Calculated properties

| Formula | Space group | Case | Method | Remark | Result |
|---|---|---|---|---|---|
| Y4Si2O7S3 | I4_1/amd, no. 141 | S on the O site, 8e site, x = 0, y = 0.25, z = 0.15, in the growth limit that most favours the defect | r²SCAN with HSE06 band edges | - | formation energy with Fermi level at valence band top (charge 0) 1.95 eV; formation energy with Fermi level at valence band top (charge -1) 5.67 eV; formation energy with Fermi level at valence band top (charge -2) 8.65 eV |
| K2V3O8 fresnoite (100) surface | - | O termination above K | r²SCAN+U | - | surface energy 0.64 J/m2 |
| copper magnesium titanium sulfide Cu2MgTiS4 | I-42m, no. 121 | Al incorporated on the Mg sublattice | hybrid DFT (HSE06) | further charges may be stable | transition level above valence band (+1/0) 1.26 eV; transition level below conduction band (+1/0) 0.69 eV |
| Rb2Bi2(SeO3)3F2 | Cm, no. 8 | F hopping between interstitial positions, ion charge: -1, path: the easiest | r²SCAN on a learned potential's paths | - | migration barrier 0.30 eV |
| GdZnAsO (102) surface | P4/nmm, no. 129 | ZnO termination above As, from the bulk band edges | hybrid DFT (HSE06) | - | ionization energy 4.32 eV |
| neodymium copper germanide Nd3Cu4Ge4 | Immm, no. 71 | (001)-oriented surface, NdGe2 termination above Nd and, on the other side, Nd termination above 2 Cu | DFT (r2SCAN) | - | mean surface energy 1.42 J/m²; mean tensile surface stress averaged over directions 1.5 N/m |
| K2NiF4-type La2NiO4 (103) surface | - | half a plane of O termination above O and La | r²SCAN+U | - | outer atoms move out from slab middle (O) -0.03 Å |
| hafnium nickel antimonide Hf3Ni4Sb4 | I-42m, no. 121 | (101)-oriented surface, Ni termination above HfSb and Ni, from the bulk band edges | DFT (r2SCAN) | - | ionization energy 4.47 eV |
| 4H-carborundum | - | Mg–Al complex (Mg_Si–Al_Si) | hybrid DFT (HSE06) | - | binding energy (positive if they attract) (Fermi level at the valence band's top) 0.22 eV; binding energy (positive if they attract) (Fermi level at mid-gap) -0.70 eV; binding energy (positive if they attract) (Fermi level at the conduction band's bottom) -0.95 eV; binding energy (positive if they attract) (between neutral defects) 0.54 eV |
| icosahedral boron arsenide (B6As) | - | Sn incorporated on the As sublattice | r²SCAN with HSE06 band edges | further charges may be stable | zero phonon line (electron capture at charge 0) 2.13 eV; relaxation energy (electron capture at charge 0) 0.19 eV; mean phonon energy (electron capture at charge 0) 92 meV; lower bound on the Huang Rhys factor (electron capture at charge 0) 2.1; classical barrier to nonradiative capture (electron capture at charge 0) 4.89 eV; emission peak if radiative (electron capture at charge 0) 1.94 eV |
| lutetium titanium oxide Lu2Ti4O11 | C2/c, no. 15 | vacant Lu site, defect formation energy minimized over growth conditions | r²SCAN with HSE06 band edges | further charges may be stable | formation energy with Fermi level in mid gap 3.50 eV |
| MnTaTe4 | C2/m | - | r²SCAN+rVV10 | - | volume 27.8 Å³/atom |
| CdI2-type GeI2 | P-3m1 | (0001) surface, ending in I over Ge | r²SCAN+rVV10 | - | surface energy 0.12 J/m2 |
| AuTeCl | P21/c | - | r²SCAN+rVV10 | - | exfoliation energy 20.3 meV/Å²; exfoliation energy 90 meV/atom; layer ionisation energy 6.66 eV |
| Ca2BiF | P21/c | - | r²SCAN+rVV10 with HSE06 band edges | - | p type limit above valence band -0.39 eV; n type limit below conduction band -0.13 eV |
| Ag3AsO4 | P-43n | (100) surface, ending in half a plane of Ag over 2 O | DFT (r2SCAN) | - | tensile surface stress averaged over directions 1.4 N/m |